DFT results

optB86b-vdW predicts that Ba2Y2O5 [C2/m] has an electron effective mass m* of 0.71 m0.

HISS predicts that MnPSe [Pmn21] has an electron effective mass m* of 0.26 m0.

PBEsol gives lithium niobate-type magnesium metatitanate an electron effective mass m* of 1.81 m0.

r²SCAN gives YAlIn2N4 [P-42m] an electron effective mass m* of 0.20 m0.

vdW-DF-cx gives CaPbF6 (calcium hexafluoroplumbate) [R-3] an electron effective mass m* of 1.07 m0.

PBEsol predicts that SrSe3 [P-421m] has an electron effective mass m* of 0.46 m0.

EV93 predicts that Al2GeSe [I-42d] has an electron effective mass m* of 0.40 m0.

PBEsol gives Zr2N2O [I4/mmm] (remark: doubtful) an electron effective mass m* of 0.32 m0.

PBEsol gives Na8SeO3 [Pm-3m] an electron effective mass m* of 0.28 m0.

r²SCAN+D3(BJ) predicts that LuBrI2 [P21/m] has an electron effective mass m* of 0.85 m0.

HSEsol predicts that Cd2Pb3S3Se2 [Imm2] has an electron effective mass m* of 0.67 m0.

r²SCAN+rVV10 gives ordered Cs0.4Li0.6At [C2/m] an electron effective mass m* of 0.26 m0.